Compound & Symmetry & System & Theory & Remark & Mean electron effective mass [electron masses] \\
\hline
HfSeHBr & R3m & sheet, 1 layer & rVV10 & doubtful & 0.41 \\
Fe$_4$TeSe$_3$S$_4$ & Cm, monoclinic & - & r²SCAN & doubtful & 1.65 \\
Cs$_2$NH$_5$ & Cm, monoclinic & - & r²SCAN & - & 0.94 \\
In$_2$Te$_5$(II) & - & - & rVV10 & - & 0.14 \\
Te$_2$As$_2$S & R$\bar{3}$m, rhombohedral & - & HSE06+D3 & - & 0.11 \\
Rb2In2Se3S & Pm & - & PBEsol & - & 0.14 \\
TiV$_7$O$_{16}$ & P1, triclinic & - & HSE06 & - & 1.13 \\
Pb$_8$Se$_3$Te$_5$ & P2/m, monoclinic & - & LAK & - & 0.18 \\
NaTaBr$_6$ & C2/m, monoclinic & freestanding sheet, layer count 2 & SG4 & doubtful & 1.50 \\
Ge$_4$BiSb$_3$S$_4$Te$_6$ & Cm, monoclinic & - & rev-vdW-DF2 & doubtful & 0.24 \\
HgB$_2$C$_8$N$_8$ & P$\bar{3}$m1, trigonal & - & r2SCAN+D3(BJ)+SOC & - & 1.34 \\
Sc$_2$CuAgO$_4$ & C2/m, monoclinic & - & PBEsol & - & 0.66 \\
Sn$_4$Ge$_4$SeS$_3$Te$_4$ & Cm, monoclinic & - & rev-vdW-DF2 & doubtful & 0.26 \\
In3Bi3Te5Se & Cm & - & r²SCAN & - & 0.23 \\
CsRb3Cd2Pb2 & Pm & - & r²SCAN & - & 0.36 \\
BaCaTiSe$_4$ & P2$_1$/m, monoclinic & - & r²SCAN & - & 1.33 \\
Ba$_3$CaSe$_4$ & Cmmm, orthorhombic & - & r²SCAN & doubtful & 0.43 \\
Al2SnIBr5 & P1 & - & r2SCAN+D3(BJ) & - & 1.33 \\
SrRhO6At & P312 & - & SCAN+rVV10 & - & 1.53 \\
Rb2AgCoCl6 & P-3m1 & - & TM & - & 2.07 \\
WSTe & R3m, rhombohedral & freestanding sheet, 1L nanosheet & r2SCAN+rVV10+SOC & doubtful & 0.85 \\
NaCuC2 & P4/mmm & - & HISS & - & 0.39 \\
AlIn$_2$Ga$_3$PAs$_5$ & R3, rhombohedral & - & rSCAN & - & 0.06 \\
K3Na3As2PH3 & R3 & - & mTASK & - & 0.59 \\